| formula | symmetry | system | method | remark | result |
|---|---|---|---|---|---|
| orthorhombic Ga₂Ru(001) slab | Fddd | t_film = 10.8 Å | r²SCAN | - | mean distance to the nearest neighbour 2.549 Å; distance between the film's outermost nuclei 8.864 Å; shortest distance between two atoms 2.490 Å |
| tetragonal Al₂AuPtLa(100) slab | P4/nmm | t_film = 6.6 Å | r²SCAN | - | mean distance to the nearest neighbour 2.659 Å; distance between the film's outermost nuclei 4.625 Å; shortest distance between two atoms 2.459 Å |
| ε-InSe | - | sheet, 3-layer-thick film | r²SCAN+D3(BJ) | - | mean distance to the nearest neighbour 2.645 Å; height between the outermost atoms 22.27 Å; mean spacing of the layers 8.472 Å |
| triclinic Rh₂BaF₁₂ | P1̄ | sheet, thickness 1 layer | r²SCAN+D3(BJ) | - | mean distance to the nearest neighbour 1.921 Å; height between the outermost atoms 7.598 Å; lattice constant a 4.874 Å; lattice constant b 4.939 Å |
| cubic ZnCuAuRh(110) slab | F4̄3m | t_film = 10.6 Å | r²SCAN | - | mean distance to the nearest neighbour 2.580 Å; distance between the film's outermost nuclei 8.745 Å; shortest distance between two atoms 2.528 Å |
| tetragonal Ga₂AgPt₃(110) slab | P4/mmm | t_film = 6.1 Å | r²SCAN | - | mean distance to the nearest neighbour 2.578 Å; distance between the film's outermost nuclei 4.722 Å; shortest distance between two atoms 2.455 Å |
| TiNbMo2N4 | P-6m2 | (11-20) surface, 4.3 Å film | r²SCAN | - | mean distance to the nearest neighbour 2.040 Å; distance between the film's outermost nuclei 2.805 Å; shortest distance between two atoms 1.939 Å |
| orthorhombic Ag₂Mg₅Ca(100) slab | Immm | t_film = 9.0 Å | r²SCAN | - | mean distance to the nearest neighbour 2.860 Å; distance between the film's outermost nuclei 7.778 Å; shortest distance between two atoms 2.787 Å |
| tetragonal In₂SbBi(110) slab | I4̄2d | t_film = 7.0 Å | r²SCAN | - | mean distance to the nearest neighbour 2.860 Å; distance between the film's outermost nuclei 5.352 Å; shortest distance between two atoms 2.830 Å |
| trigonal Al₂Si₂P₃Br₃ | P31m | sheet, 2-layer-thick film | r²SCAN+D3(BJ) | - | mean distance to the nearest neighbour 2.233 Å; height between the outermost atoms 11.24 Å; mean spacing of the layers 7.342 Å |
| VRu4Ge3 | I4/mmm | (100) surface, 6.3 Å film | r²SCAN | - | mean distance to the nearest neighbour 2.501 Å; distance between the film's outermost nuclei 4.787 Å; shortest distance between two atoms 2.453 Å |
| monoclinic MgLiCl₂Br(010) slab | P2₁/m | t_film = 7.5 Å | HSE | - | mean distance to the nearest neighbour 2.391 Å; distance between the film's outermost nuclei 8.654 Å; shortest distance between two atoms 2.351 Å |
| tetragonal CaSiN₂(110) slab | I4̄2d | t_film = 7.4 Å | HSE | - | mean distance to the nearest neighbour 1.865 Å; distance between the film's outermost nuclei 6.264 Å; shortest distance between two atoms 1.636 Å |
| K2NiF4-type Ca₂SiO₄(001) slab | I4/mmm | t_film = 5.8 Å | HSE | - | mean distance to the nearest neighbour 1.977 Å; distance between the film's outermost nuclei 3.593 Å; shortest distance between two atoms 1.783 Å |
| monoclinic RbO₃(010) slab | P2₁/c | t_film = 11.3 Å | GGA-PBEsol | - | mean distance to the nearest neighbour 1.720 Å; distance between the film's outermost nuclei 9.706 Å; shortest distance between two atoms 1.317 Å |
| cubic MnCr₂V(110) slab | F4̄3m | t_film = 10.0 Å | r²SCAN | doubtful: the run may have ended in a false, metastable or unconverged electronic or spin state | mean distance to the nearest neighbour 2.521 Å; distance between the film's outermost nuclei 8.908 Å; shortest distance between two atoms 2.441 Å |